DFT results

Formula  Space group  Case  Functional  Remark  Result
monoclinic wolframite-type copper(II) tungstate  -  W-site Zn, 1 in 4  PBEsol  not the ground state; doubtful: the moment doesn't fit the electron count, so bands are partly filled on this k-mesh  mean density of states in a window of roughly ±0.4 eV centred on EF 0.408 states/eV per atom; electron spin polarization in an energy window around EF -10.27 %; M_tot per cell 1.861 μ_B; largest local magnetic moment (spin contribution) 0.749 μ_B
tetragonal Ag8As  I4/mmm  Ag-site Pt (next to 11 Ag and 1 As), 1 in 24  HISS  -  mean density of states in a window of roughly ±0.4 eV centred on EF 0.230 states/eV per atom
cubic TiAuZn2  Fm-3m  neutral Zn vacancy, 32-atom cell  v2-sregTM  -  mean density of states in a window of roughly ±0.4 eV centred on EF 0.725 states/eV per atom
hexagonal Nb6CN5  P-6m2  N-site O (site 2 of 3), 1 in 20  HSEsol  -  mean density of states in a window of roughly ±0.4 eV centred on EF 0.159 states/eV per atom
monoclinic Cu2ZrTe3  C2/m  Te-site P (next to 2 Cu and 2 Zr), 1 in 12  PBEsol  doubtful: it relaxed to a cell whose proportions differ from the given one's by over 8%  mean density of states in a window of roughly ±0.4 eV centred on EF 0.257 states/eV per atom
SnGe3Si  Cm  neutral Si vacancy (site 2 of 2), 30-atom cell  HISS  -  mean density of states in a window of roughly ±0.4 eV centred on EF 0.162 states/eV per atom
hexagonal Ti7Co3  P63mc  neutral interstitial Ti, 40-atom cell  PBEsol  -  mean density of states in a window of roughly ±0.4 eV centred on EF 1.186 states/eV per atom
YMnCo4  F-43m  -  PBEsol  -  mean density of states in a window of roughly ±0.4 eV centred on EF 1.083 states/eV per atom; electron spin polarization in an energy window around EF -58.43 %; largest local magnetic moment (spin contribution) 3.697 μ_B
trigonal Ta2NbSi3C6  P3m1  neutral Nb-on-Si antisite (site 1 of 3), 36-atom cell  r2SCAN  -  mean density of states in a window of roughly ±0.4 eV centred on EF 0.175 states/eV per atom
rhombohedral Ca4Zr3TaN8  R-3m  Zr-site W, 1 in 6  optB88-vdW  -  mean density of states in a window of roughly ±0.4 eV centred on EF 0.213 states/eV per atom
monoclinic Nb3B4  C2/m  B-site Se (9-fold site), 1 in 20  HSE06  -  mean density of states in a window of roughly ±0.4 eV centred on EF 0.280 states/eV per atom
monoclinic RuRh2Co2Al5  Cm  Al-site Fe (next to 6 Al, 3 Co, 4 Rh and 1 Ru), 1 in 15  PBEsol  doubtful: it relaxed to a cell whose proportions differ from the given one's by over 8%  mean density of states in a window of roughly ±0.4 eV centred on EF 0.311 states/eV per atom; electron spin polarization in an energy window around EF -2.95 %; M_tot per cell 4.463 μ_B; largest local magnetic moment (spin contribution) 2.995 μ_B
hexagonal Cr2MoVN4  P-6m2  Cr-site Al, 12.5% Al  r²SCAN+rVV10  doubtful: the cells may be in different spin or electronic states, so their differences needn't come from the stated change  mean density of states in a window of roughly ±0.4 eV centred on EF 0.408 states/eV per atom; M_tot per cell 18.9 μ_B
A15 V3Au  Pm-3n  vanadium-site Cr, 1 in 24  LDA  -  mean density of states in a window of roughly ±0.4 eV centred on EF 1.399 states/eV per atom; electron spin polarization in an energy window around EF -0.23 %; largest local magnetic moment (spin contribution) 0.784 μ_B
L21 MnCo2Sn  -  Co-site Ga, 25% Ga  TM  -  mean density of states in a window of roughly ±0.4 eV centred on EF 0.367 states/eV per atom; electron spin polarization in an energy window around EF 14.69 %; M_tot per cell 10.12 μ_B; largest local magnetic moment (spin contribution) 3.329 μ_B
tetragonal NbIr  P4/mmm  Ir-site Cd, 1 in 16  r2SCAN  -  mean density of states in a window of roughly ±0.4 eV centred on EF 0.715 states/eV per atom
Mo3ReS4Se4  P3m1  Te substituting for Se (site 3 of 4), 1 in 12  GFN1-xTB (tight binding)  doubtful: it relaxed to a cell whose proportions differ from the given one's by over 8%  mean density of states in a window of roughly ±0.4 eV centred on EF 0.388 states/eV per atom
Zr3Co4Ge4  C2/m  Ni substituting for Co, 1 in 12  PBEsol  doubtful: it relaxed to a cell whose proportions differ from the given one's by over 8%  mean density of states in a window of roughly ±0.4 eV centred on EF 0.716 states/eV per atom
hexagonal Sb2Te  P-3m1  -  r²SCAN+D3(BJ)  -  mean density of states in a window of roughly ±0.4 eV centred on EF 0.156 states/eV per atom
orthorhombic YbMgSi  Pnma  Mg-site Cd, 1 in 8  r2SCAN  doubtful  mean density of states in a window of roughly ±0.4 eV centred on EF 4.858 states/eV per atom
monoclinic V4FeGe3  C2/c  Fe-site Co, 1 in 4  PBEsol  -  mean density of states in a window of roughly ±0.4 eV centred on EF 0.896 states/eV per atom; electron spin polarization in an energy window around EF -3.78 %; M_tot per cell 6.857 μ_B; largest local magnetic moment (spin contribution) 1.810 μ_B
HfRuPtSi2  I-4m2  -  HSE06  -  mean density of states in a window of roughly ±0.4 eV centred on EF 0.286 states/eV per atom
tetragonal CaSi3  I4/mmm  Si-site Al (site 2 of 2), 1 in 48  PBEsol  -  mean density of states in a window of roughly ±0.4 eV centred on EF 0.352 states/eV per atom
La6Ge2AsTe3  P-1  neutral La vacancy (next to 1 As, 2 Ge and 3 Te), 36-atom cell  HSE12s  -  mean density of states in a window of roughly ±0.4 eV centred on EF 0.217 states/eV per atom
hexagonal Ti3Cr2Si3  P63/mcm  Ti-site Hf, 1 in 12  PBEsol  -  mean density of states in a window of roughly ±0.4 eV centred on EF 0.763 states/eV per atom
monoclinic Ti2Mo3Si4  P21/c  -  HSE12s+SOC  -  mean density of states in a window of roughly ±0.4 eV centred on EF 0.513 states/eV per atom
monoclinic LaY2Ni9  C2/m  Ni-site Co (site 3 of 3), 1 in 27  HSE06  doubtful: the cells may be in different spin or electronic states, so their differences needn't come from the stated change  mean density of states in a window of roughly ±0.4 eV centred on EF 0.326 states/eV per atom; M_tot per cell 13.18 μ_B
monoclinic Mg6Pt5Au  P2/m  neutral Pt vacancy (next to 8 Mg and 4 Pt), 24-atom cell  r²SCAN+rVV10  -  mean density of states in a window of roughly ±0.4 eV centred on EF 0.265 states/eV per atom
FeIrGa  P-62m  neutral Fe vacancy, 27-atom cell  PBEsol  -  mean density of states in a window of roughly ±0.4 eV centred on EF 0.677 states/eV per atom; electron spin polarization in an energy window around EF -19.47 %; M_tot per cell 23.22 μ_B; largest local magnetic moment (spin contribution) 2.768 μ_B
hexagonal La2NiCuGe2  P-6m2  -  r2SCAN  -  mean density of states in a window of roughly ±0.4 eV centred on EF 0.636 states/eV per atom
Sc4Rh2PtGa  R-3m  Al substituting for Ga, 1 in 4  HSE06  -  mean density of states in a window of roughly ±0.4 eV centred on EF 0.387 states/eV per atom
monoclinic Sr3Ag8In3  C2/m  neutral In vacancy (next to 4 Ag and 4 In), 28-atom cell  HISS  -  mean density of states in a window of roughly ±0.4 eV centred on EF 0.388 states/eV per atom